r2SCAN with semicore states run on amorphous InGaZnO4, Zn atom (bonded to 4 O at 1.88 to 2.12 Å), defect-free, quenched sample 7 (remark: such values missed their lab check; a learned potential made the glass) finished: C_Q(⁶⁷Zn) = 31.3 MHz
harmonic transition-state theory on r2SCAN+rVV10//rev-vdW-DF2 run on reaction Si2H6* → 2 SiH3* on Si-terminated CoSi2(111) precovered with 3.6 CO per nm², slab cell with a surface area of 1.12 nm² (remark: the same calculation in rev-vdW-DF2 missed its lab check on clean surfaces' barriers) finished: lg(k_fwd/s⁻¹) at 200 °C = -1.3, lg(k_fwd/s⁻¹) at 300 °C = 0.9, lg(k_fwd/s⁻¹) at 400 °C = 2.5, base-10 logarithm of the per-site reverse rate constant in s⁻¹ at 300 °C and unit coverages = -7.9, log10 of the reactive sticking coefficient at 300 °C, neglecting site blocking by the layer = -11.2
HSE06-D3(BJ)//r2SCAN+rVV10 run on clean (110) face of SnO2 in the tetragonal rutile structure, etch step HCl(g) → Cl (on 1 Sn) + H (on 1 O) (HCl splitting its H-Cl bond, starting over Sn and O), A_cell = 1.29 nm² (remark: not checked against measurements; sensitive to the slab's thickness) finished: ΔE_rxn from isolated reactants to product = -2.50 eV
r2SCAN+rVV10 run on Ga(tBu)3 adsorbed on α-cristobalite SiO2(101) with 4.9 single silanols per nm², adsorbed without dissociation, 0.61/nm² finished: min. d(Ga–O), adsorbate Ga to surface O = 2.25 Å, maximum adsorption-induced Ga–C bond length change = 0.017 Å
DD-RSH-CAM run on alpha-Si3N4 (P31c), P on N's site, on the 6c site with 3 Si neighbours at a mean 1.73 Å (remark: a charge may not be stable; the carriers may be the host's own) finished: E(2-/4-) - E_VBM = 7.14 eV, E_CBM - E(2-/4-) = 0.11 eV
scalar-relativistic MP2 run on neutral As atom interacting with a second neutral As atom in vacuum, ΔE = E_pair − ΣE_atom, lowest electronic state identified (remark: not checked against measurements) finished: V(r = 1.3 Å) = 28.19 eV, V(r = 1.4 Å) = 16.39 eV, V(r = 1.5 Å) = 8.526 eV, V(r = 1.6 Å) = 3.360 eV, V(r = 1.8 Å) = -1.948 eV, V(r = 2 Å) = -3.620 eV
LAK on r2SCAN geometries run on amorphous In-Ga-Zn-O (In:Ga:Zn = 4:1:1), O atom (bonded to 2 Ga and 1 Zn; 2.54 Å from the defect) at an O vacancy holding one H (charge -1; as H on metal; the missing O was bonded to 2 In and 2 Ga; nearest metals Ga at 1.8 Å, Ga at 2.2 Å, In at 2.3 Å, In at 2.3 Å and Ga at 3.4 Å) (remark: such values missed their lab check; a learned potential made the glass; the structure isn't a minimum in HSE06; it may ionize in a larger cell; metals trap two of the electrons, and in HSE06 such forms are almost never as stable as charge +1) finished: C_Q(¹⁷O) = 3.44 MHz
DFT-PBEsol run on Al-doped polar orthorhombic (Pca2_1) ZrO2 with Al on 6.25% of cation sites, compensating vacancies on 1.56% and uncompensated vacancies on 1.56% of the O sites, cell relaxed to zero stress, single Zr30Al2O62 SQS, all units switched together through Pbcm, oxygen penetrating the cation planes (remark: not checked against measurements) finished: ferroelectric switching barrier = 127.3 meV per formula unit, ΔE between final and initial polarization states, E_final − E_initial, with dopants kept on their original sites = 32.2 meV per formula unit, P_s along c (ΔP/2) = 70.3 μC/cm2
r2SCAN+rVV10//rev-vdW-DF2 run on the reaction Ir(cyclo[C(CHCH3)CHCHCHCH])(CO)2* → Ir(CO)2* + cyclo[C(CHCH3)CHCHCHCH]* on Ir(111) (remark: this method puts whole depositions too far uphill) finished: reaction energy E_rxn, non-interacting separate adsorbates = -0.08 eV
transition-state theory on r2SCAN+rVV10 run on bare Pt(111), reaction Hf(OtBu)4 → C16H35HfO4* + H* (by C-H scission; Hf(OtBu)4 = tetrakis(tert-butoxo)hafnium), 1.67 nm² cell, gas at 10 Pa (remark: this method missed its lab check on sticking probabilities; its electronic state is in doubt) finished: Arrhenius activation energy E_a with the adsorbed state as initial state, T = 250 °C = 0.57 eV, log10 A (s⁻¹), reaction from the adsorbed state, 250 °C = 12.9, base-10 logarithm of the unimolecular rate constant from the adsorbed state in s⁻¹ at 250 °C = 7.4, log10 of the reverse rate constant in s⁻¹ at 250 °C = 5.3, log10 of the reactive uptake coefficient at 250 °C = 0.0
PBEsol (partly with r2SCAN force constants) + T-matrix and Boltzmann transport run on bixbyite indium oxide, Pd-on-In substitution, +1 charge state on the S6 indium site, excluding phonon scattering by free carriers (remark: the same calculation in r2SCAN missed its lab check on dopants that give free carriers; the defect's scattering is probably a little low) finished: lattice thermal conductivity (LTC) with 1 × 10^17 defects/cm^3 at T = 300 K = 12.8 W/m-K, κ_lat(300 K) at a defect concentration of 1×10¹⁸ cm⁻³ = 12.8 W/m-K, κ_L at 300 K with 1 × 10¹⁹ defects/cm³ = 12.7 W/m-K, lattice thermal conductivity κ_L (300 K, 1e20 defects/cm³) = 12.1 W/m-K, κ_L at 300 K with 1 × 10²¹ defects/cm³ = 9.16 W/m-K
DFT-r2SCAN run on Au (Fm-3m), Re on Au's site at the coherent twin boundary on (111) finished: magnetic moment of Re at the site nearest the fault plane = 2.17 Bohr magnetons, local magnetic moment on Re in the bulk-like region away from the fault = 2.04 Bohr magnetons
harmonic transition-state theory on rev-vdW-DF2 run on Mo(NH)Cl4* → Mo(NH)Cl3* + Cl* on the Mo/N-terminated β-Mo2N(001) surface (remark: this method missed its lab check on barriers) finished: lg(k_fwd/s⁻¹) at 200 °C = 10.7, lg(k_fwd/s⁻¹) at 300 °C = 11.2, lg(k_fwd/s⁻¹) at 400 °C = 11.4
transition-state theory on HSE06-D3(BJ)//r2SCAN+rVV10 run on amorphous HfO2 with 6.7×10¹⁴ OH/cm², reaction [C4H12NSi]* + Ru(tmm)(CO)3 → [C4H12NSi]Ru(tmm)(CO)2* + CO (Ru(tmm)(CO)3 = tricarbonyl(trimethylenemethane)ruthenium) at a full inhibitor layer of bis(dimethylamino)dimethylsilane (bound by SiMe2(NMe2)2 + H* → SiC4H12N* + C2H7N; 1.7 per nm²), cell footprint 1.19 nm², gas pressure set to 10 Pa (remark: not checked against measurements; an unconfirmed saddle; one patch of a glass that a learned potential made; with estimated vibrations) finished: base-10 logarithm of the unimolecular rate constant from the adsorbed state in s⁻¹ at 250 °C = -6.9
r2SCAN + transition-state theory run on O-vacancy defect in a-In-Ga-Zn-O of metal composition In:Ga:Zn = 5:1:6 (atomic), N = 162 atoms, sample 1 (remark: a learned potential made the glass; not checked against measurements; the highest saddle's energy is only estimated) finished: log D (base 10, D in cm²/s) for the +2 charge state at 100 °C = -16.1, log D (base 10, D in cm²/s) for the +2 charge state at 200 °C = -13.4, log D (base 10, D in cm²/s) for the +2 charge state at 300 °C = -11.6, log D (base 10, D in cm²/s) for the +2 charge state at 400 °C = -10.4
harmonic transition-state theory on RPBE//rev-vdW-DF2 run on CH3CH(CH3)NC(CH3)N* → CH3C(CH3)NC(CH3)N* + H* on Co/Si-terminated CoSi(100) finished: lg(k_fwd/s⁻¹) at 200 °C = 9.4, lg(k_fwd/s⁻¹) at 300 °C = 10.1, lg(k_fwd/s⁻¹) at 400 °C = 10.7, base-10 logarithm of the per-site reverse rate constant in s⁻¹ at 300 °C and unit coverages = 11.2
HSE06 + Boltzmann transport with a constant mean free path run on lanthanum ruthenium silicide (LaRu3Si2) (#191), relaxed using the r2SCAN functional (remark: the same calculation in r2SCAN missed its lab check; the mean Hall coefficient's sign depends on the scattering that is assumed; so anisotropic that a polycrystal's value can lie far from the mean) finished: low-field ordinary Hall constant at 295 K for a field applied along the a direction (positive if hole-like) = 1.44 ×10⁻¹⁰ m³/C, low-field ordinary R_H (295 K, H ∥ c) = -15.4 ×10⁻¹⁰ m³/C, ordinary Hall coefficient R_0 in the weak-field limit at 295 K, averaged over directions (negative for electron-like carriers) = -4.18 ×10⁻¹⁰ m³/C
DFT-HSE06 run on sinoite (disilicon dinitride oxide), vacancy–O complex (V_N–O_N), charge +1, spin 1/2, about C1 symmetry, nucleus: Si with 1 O at 1.61 Å and 2 N at 1.70 to 1.72 Å, with the most spin (remark: this charge is never the stable one; the isotropic part lacks core polarization) finished: isotropic hyperfine interaction with the ²⁹Si nucleus = -366 MHz, axial component b of the ²⁹Si hyperfine tensor (A∥ = a + 2b) = -33.4 MHz
transition-state theory on optB88-vdW//r2SCAN+rVV10 run on bare Mo(110) slab, tetrakis(dimethylamido)molybdenum adsorbed, cell footprint 1.12 nm², gas pressure set to 10 Pa (remark: not checked against measurements; the adsorbed molecule has a nearly broken bond) finished: lg θ_eq for molecular adsorption at 250 °C, with no reactions considered = 0.0
PBE0-D3(BJ)//ωB97X-D3(BJ) run on electron-attachment-induced fragmentation of vapor-phase V(SiH3)Cl3 into V(SiH3)Cl2⁻ and neutral Cl (remark: not checked against measurements) finished: 0 K thermochemical threshold energy = 0.69 eV
transition-state theory on HSE06-D3(BJ)//r2SCAN+rVV10 run on silicon (100)-(2×1) surface in which every dimer carries one OH group and one hydrogen atom (OH always on the same side of the row), bis(ethylcyclopentadienyl)ruthenium adsorbed on a full inhibitor layer of (dimethylamino)trimethylsilane (bound by SiMe3(NMe2) + H* → SiC3H9* + C2H7N; 3.4 per nm²), less one molecule per cell,, in-plane cell area 1.18 nm² (remark: not checked against measurements; with estimated vibrations) finished: Arrhenius E_a for molecular desorption at 250 °C = 0.89 eV, log10 k_des (k_des in s⁻¹) for desorption of the intact molecule at 150 °C = 7.6, log10 k_des (k_des in s⁻¹) for desorption of the intact molecule at 250 °C = 9.7, log10 k_des (k_des in s⁻¹) for desorption of the intact molecule at 350 °C = 11.0
r2SCAN+rVV10 run on charge-compensated Gd/Ge co-doped polar orthorhombic ZrO2 (Pca2_1) with Gd on 6.25% and Ge on 3.12% of cation sites and vacancies on 1.56% of O sites, cell relaxed to zero stress, single Zr29Gd2GeO63 SQS, all units switched together through Pbcm, oxygen penetrating the cation planes (remark: not checked against measurements) finished: ferroelectric switching barrier = 123.2 meV per formula unit, ΔE between final and initial polarization states, E_final − E_initial, with dopants kept on their original sites = 9.1 meV per formula unit, P_s along c (ΔP/2) = 70.3 μC/cm2
r2SCAN+rVV10 run on 4-atom Zn cluster on the Ru(0001) surface, lowest-energy structure found, unreacted with the surface (remark: this method missed its lab check; a larger cell may hold a lower, longer shape) finished: energy per metal atom referenced to the bulk phase of the metal = -0.45 eV, cluster binding energy per atom with respect to atoms in vacuum (> 0 if bound) = 2.14 eV, binding energy relative to separate adsorbed clusters of 2 and 2 atoms (positive if bound) = 0.24 eV
DFT-r2SCAN run on titanium nitride (#225), under (001)[110] shear, all other stress components relaxed finished: stiffness of the softest long-wavelength acoustic mode at a shear strain of 24.5% = 32.4 GPa
ωB97M-V//ωB97X-D3(BJ) run on product complex for the gas-phase abstraction reaction AlH(CH3)2 + O → Al(CH3)2 + OH, S = 1 (remark: not checked against measurements) finished: H(298 K) − ΣH(free reactants, 298 K) = -272.5 kJ mol⁻¹
DFT-HSE06 run on Al7BN8 (Cm), interstitial P, an ordered alloy, with the pure elements as reservoirs (remark: a lower state may be missing; not checked against measurements) finished: defect formation energy at the valence band maximum (q = -3) = 15.94 eV
HSE06-D3(BJ)//r2SCAN+rVV10 run on amorphous Al2O3 with 7.2 F per nm², reaction Al* + F* + H(Me2amd)(g) → Al(Me2amd)* + HF(g) (Me2amd = N,N'-dimethylacetamidinate) at a top Al atom (originally bonded to 2 O and 2 F), 1.11 nm² cell (remark: not checked against measurements; one patch of a glass that a learned potential made; the surface is metastable, as it has a lower form) finished: reaction energy of ligand uptake = -0.41 eV
r2SCAN on r2SCAN+rVV10 geometries run on freestanding (0001)-oriented film of wurtzite GaN (P63mc, 2 cation layers thick), (2×2) cell, OH⁻(ads) on the (+) face, H⁺(ads) on the (−) face, 3 of each per 35 Å² (remark: not checked against measurements) finished: surface formation energy (mean of both faces, relative to the crystal and free H2O at 0 K) = 0.17 J/m2, total energy referenced to the bulk P63mc wurtzite crystal and isolated H2O molecules (T = 0 K) = 95.6 meV per cation
r2SCAN on r2SCAN+rVV10 geometries run on bare RuAl(110) surface, B atom (bonded to 3 C, and to 2 Ru of the surface) of intact adsorbed BMe3, adsorption density 1.00 nm⁻² finished: net Bader charge of the boron atom in the ground state = 1.60 e, net Bader charge of the core-ionized boron atom, core-hole charge included = -0.18 e, Bader electrons gained by the adsorbate upon core-hole creation (overestimates the charge transfer) = 0.87
rev-vdW-DF2 run on cyclo[CCHCHCHCHCH] adsorbed on the mixed Ru/Si-terminated (110) surface of CsCl-type RuSi finished: minimum bond length from adsorbed-species carbon to surface silicon = 1.89 Å, minimum bond length from adsorbed-species carbon to surface ruthenium = 2.31 Å, maximum C-C bond length within the adsorbate = 1.45 Å
DFT-PBEsol run on wurtzite-type GaN with ytterbium substituted on 4.17% of the cation sites, stress-free, Ga46Yb2N48 SQS supercell, one configuration (remark: not checked against measurements) finished: longitudinal sound velocity v_33^D = 7.53 km s⁻¹
unimolecular rate theory on ωB97M(2)//PBE0-D3(BJ) run on gaseous Si3H8, partial pressure 10 Pa in 100 Pa of N2 (remark: the same calculation in ωB97M-V missed its lab check on main-group rates) finished: log10 of the upper limit to the total single-step unimolecular decomposition rate in s⁻¹ at 100 °C = -13.5, log10 of the upper limit to the total single-step unimolecular decomposition rate in s⁻¹ at 200 °C = -6.9, log10 of the upper limit to the total single-step unimolecular decomposition rate in s⁻¹ at 300 °C = -2.7, log10 of the upper limit to the total single-step unimolecular decomposition rate in s⁻¹ at 400 °C = 0.3, conservative (lower-bound) decomposition temperature, total one-step unimolecular rate of 0.01 s⁻¹ = 320 °C